{"formula": "silicon-I", "case": "Si self-interstitial complexed with Sb at a substitutional site, charge 0, spin 1/2, about Cs symmetry, nucleus: Sb with 2 Si at 2.45 to 2.47 Å, part of the defect and with the most spin", "xc": "PBEsol on HSE06 geometries", "remark": "the isotropic part lacks core polarization; in a test radical the isotropic part was over 25% off the all-electron value", "isotropic ¹²¹Sb hyperfine coupling a [MHz]": -27.7, "axial ¹²¹Sb hyperfine coupling b (A∥ = a + 2b) [MHz]": 251}
{"formula": "sinoite (disilicon dinitride oxide)", "case": "Si vacancy defect, charge 0", "xc": "DFT (r2SCAN)", "remark": "such values missed their lab check; the frozen core may make Si's shifts 10 to 20% too large", "initial-state Si 2p binding-energy shift from the perfect crystal (one atom 2.1 Å from the defect's centre) [eV]": 0.02, "initial-state Si 2p binding-energy shift from the perfect crystal (one atom 2.2 Å from the defect's centre) [eV]": -0.05, "initial-state Si 2p binding-energy shift from the perfect crystal (one atom 2.8 Å from the defect's centre) [eV]": 0.51, "initial-state Si 2p binding-energy shift from the perfect crystal (one atom 2.9 Å from the defect's centre) [eV]": 0.63, "initial-state Si 2p binding-energy shift from the perfect crystal (one atom 3.6 Å from the defect's centre, the lower in value of 2 sorts there) [eV]": 0.39, "initial-state Si 2p binding-energy shift from the perfect crystal (one atom 3.6 Å from the defect's centre, the higher in value of 2 sorts there) [eV]": 0.47}
{"formula": "molybdenum phosphide", "sg": "P-6m2", "case": "free-standing 1.68 nm thick (10-10) film, 12 atomic layers, unlike faces with the top one P-terminated, 300 K, current along [1-210]", "xc": "PBEsol on rescaled r²SCAN geometries", "remark": "not checked against measurements", "ballistic conductance per width (Fermi level shifted by -0.2 eV) [G₀/nm]": 12.3, "ballistic conductance per width (Fermi level shifted by -0.1 eV) [G₀/nm]": 12.6, "ballistic conductance per width (Fermi level shifted by +0.1 eV) [G₀/nm]": 12.0, "ballistic conductance per width (Fermi level shifted by +0.2 eV) [G₀/nm]": 11.8}
{"formula": "HZO", "sg": "Pc", "case": "Ti-on-Hf substitution, polar orthorhombic phase, Hf and Zr in alternate (001) planes, charge -2, spin 1, about C1 symmetry, nucleus: Zr with 7 O at 2.05 to 2.34 Å, 3.38 Å from the atom with the most spin", "xc": "r²SCAN on HSE06 geometries", "remark": "not checked against measurements", "quadrupole coupling eQVzz/h of ⁹¹Zr [MHz]": 18.6}
{"formula": "amorphous In-Ga-Zn-O (In:Ga:Zn = 1:1:2)", "case": "O atom (neighbours Ga at 1.89 Å (which has 4 O), Zn at 2.01 Å (5 O), Zn at 2.12 Å (5 O), In at 2.27 Å (6 O); 2.49 Å from the defect) at interstitial H (charge 0; as H on metal; nearest metals Zn at 1.7 Å, Zn at 2.3 Å, In at 2.7 Å, Ga at 2.7 Å and Zn at 3.0 Å)", "xc": "HSE06 on r²SCAN geometries", "remark": "a learned potential made the glass; this form is never the stable one in HSE06", "net s spin on the atom (in its PAW sphere) [electrons]": 0.004, "net p spin on the atom (in its PAW sphere) [electrons]": 0.067}
{"formula": "bare Ru(0001) slab", "case": "reaction HfCl4 → HfCl3* + Cl* at a full inhibitor layer of butylphosphonic acid (bound by BuPO3H2 → PC4H10O3* + ½ H2; 5.7 per nm²), 1.57 nm² cell", "xc": "rev-vdW-DF2//r²SCAN+rVV10", "remark": "not checked against measurements; a higher saddle may lie on the way; an inhibitor lifts off the surface, over an unknown barrier; from a constrained structure, not a true saddle; includes a rearrangement of the surface; the inhibitors move aside, over an unknown barrier; the reference layer relaxed to a lower form", "transition-state energy (relative to the separated reactants) [eV]": 1.70, "activation barrier (from the adsorbed state) [eV]": 2.08, "shift of the transition-state energy by the inhibitor (inhibited less uninhibited surface, each at its best site) [eV]": 4.03}
{"formula": "a-Si3N4 with 4.3 NH2/nm² and 4.3 NH/nm²", "case": "reaction N-H* + SiMe3(OMe) → N-SiMe3* + MeOH (SiMe3(OMe) = methoxytrimethylsilane), 1.16 nm² cell, gas at 10 Pa", "xc": "transition-state theory on r²SCAN+rVV10", "remark": "this method missed its lab check on sticking probabilities; a higher saddle may lie on the way; its edge-sharing tetrahedra may be unusually reactive; one patch of a glass that a learned potential made; the slab has a lower form", "Arrhenius activation energy of the reaction from the adsorbed state (250 °C) [eV]": 1.37, "log10 of the prefactor of the reaction from the adsorbed state in s⁻¹ (250 °C)": 10.3, "log10 of the rate constant of the reaction from the adsorbed state in s⁻¹ (250 °C)": -2.8, "log10 of the reverse rate constant in s⁻¹ (250 °C)": 3.2, "log10 of the reaction probability per collision (250 °C)": -14.4}
{"formula": "amorphous Ga-Zn oxide (Ga:Zn = 2:1)", "case": "Zn atom (neighbours O at 1.92, 1.92 and 2.00 Å; nearest metal Ga at 2.62 Å; 4.79 Å from the defect) at an O vacancy holding one H (charge 0; as H on metal; the missing O was bonded to 2 Ga and 1 Zn; nearest metals Zn at 1.8 Å, Ga at 1.8 Å, Ga at 2.4 Å, Ga at 3.0 Å and Ga at 3.3 Å)", "xc": "LAK on r²SCAN geometries", "remark": "a learned potential made the glass; this form is never the stable one in HSE06", "net s spin on the atom (in its PAW sphere) [electrons]": 0.027, "net p spin on the atom (in its PAW sphere) [electrons]": 0.041, "net d spin on the atom (in its PAW sphere) [electrons]": 0.022}
{"formula": "alpha-quartz silica", "sg": "P3221", "case": "B-on-Si substitution complexed with an Al-on-Si substitution, charge -1, C1 symmetry, local vibrational mode: the only one, in a phonon gap", "xc": "DFT (r2SCAN)", "remark": "may lie within the host's longitudinal optical band", "share of the mode's kinetic energy (on the defect's B)": 0.48, "share of the mode's kinetic energy (on a nearby Si, the higher in share of 2 such)": 0.21, "share of the mode's kinetic energy (on an O 1.44 Å from the defect's B, the higher in share of 2 such)": 0.07, "share of the mode's kinetic energy (on a nearby Si, the lower in share of 2 such)": 0.07, "share of the mode's kinetic energy (on an O 1.44 Å from the defect's B, the lower in share of 2 such)": 0.03, "angle of the motion from the c axis (for the defect's B) [degrees]": 68}
{"formula": "wet-etch step in which aqueous H2O2 breaks the Al-O bond of the Al2O3 cluster model Al(OH)F(H2O)-OAl(OH)2(H2O) while keeping its own O-O bond", "case": "3 further explicit waters, etchant at 1 mol/L, a path on which the metal first binds the new group", "xc": "r²SCAN-D4/SMD//B3LYP-D4", "remark": "this method missed its lab check; the change with temperature is unreliable; the metal has fewer neighbors than in many solids, so may react far more easily than its film; the metal may hold too few waters; ωB97M-V's barriers on metals are below measured ones; forms with a further bridge, which can be much lower, were left out", "log10 of the Eyring rate per bond in s⁻¹ (80 °C, 1 mol/L of etchant)": 6.8}
{"formula": "amorphous In-Ga-Zn-O (In:Ga:Zn = 5:1:3)", "case": "H atom (neighbours Zn at 1.79 Å (which has 4 O), In at 1.96 Å (5 O); nearest O at 2.33 and 2.41 Å) with the most spin in its sphere at interstitial H (charge 0; as H on metal; nearest metals Zn at 1.8 Å, In at 2.0 Å, In at 2.7 Å, Zn at 2.9 Å and Zn at 3.6 Å)", "xc": "HSE06 on r²SCAN geometries", "remark": "a learned potential made the glass; the structure isn't a minimum in HSE06; this form is never the stable one in HSE06", "isotropic ¹H hyperfine coupling [MHz]": 820, "principal ¹H hyperfine value (smallest in size) [MHz]": 816, "principal ¹H hyperfine value (middle in size) [MHz]": 818, "principal ¹H hyperfine value (largest in size) [MHz]": 825}
{"formula": "amorphous Ga2O3", "case": "O atom (bonded to 3 Ga; 3.47 Å from the defect) at an O vacancy (charge 0; the missing O was bonded to 3 Ga; nearest metals Ga at 1.6 Å, Ga at 1.6 Å, Ga at 3.0 Å, Ga at 3.1 Å and Ga at 3.8 Å)", "xc": "HSE06 on r²SCAN geometries", "remark": "such values missed their lab check; a learned potential made the glass; the sign means little, as η is near 1", "quadrupole coupling C_Q of ¹⁷O [MHz]": 5.54}
{"formula": "SiBr4 adsorbed on Si-terminated C49-TiSi2(021) (axes a < c < b)", "xc": "optB88-vdW//rev-vdW-DF2", "remark": "the same calculation in rev-vdW-DF2 missed its lab check on binding energies", "harmonic free energy of adsorption at 10 Pa (200 °C) [eV]": 0.71, "harmonic free energy of adsorption at 10 Pa (300 °C) [eV]": 0.96, "harmonic free energy of adsorption at 10 Pa (400 °C) [eV]": 1.21}
{"formula": "oxygen interstitial defect in a-Ga-Zn-O, Ga/Zn = 5/1", "case": "at a site where it rests at charge 0 as a peroxide ion, with O bonded to Ga at 1.88 Å, Zn at 2.33 Å, and O bonded to Ga at 1.96 Å, Zn at 2.05 Å", "xc": "HSE06 (relaxed in HSE06)", "remark": "a learned potential made the glass; not checked against measurements, and a related check on crystals missed; one site in one model", "transition level below conduction band (0/-1) [eV]": 0.86, "transition level below conduction band (-1/-2) [eV]": 1.80, "transition level above valence band (0/-2) [eV]": 2.08, "transition level above valence band (0/-1) [eV]": 2.55, "transition level above valence band (-1/-2) [eV]": 1.61}
{"formula": "neutral Lu atom interacting with a neutral Au atom in vacuum", "case": "lowest electronic state found, the interaction energy over the bare nuclei's repulsion", "xc": "scalar-relativistic r²SCAN", "remark": "not checked against measurements", "screening function (1 Å apart)": 0.00359, "screening function (1.1 Å apart)": 0.00243, "screening function (1.2 Å apart)": 0.00165, "screening function (1.3 Å apart)": 0.00113, "screening function (1.4 Å apart)": 0.000765, "screening function (1.5 Å apart)": 0.000510}
{"formula": "Cu on Ta's site in amorphous Cu50Ta50", "case": "mean over sites", "xc": "DFT (r2SCAN)", "remark": "a learned potential made the glass", "Bader charge of Cu [e]": -0.48, "Bader volume of Cu [Å³]": 14.0, "magnetic moment of Cu [μB]": 0.0, "distance from Cu to its nearest atom [Å]": 2.46}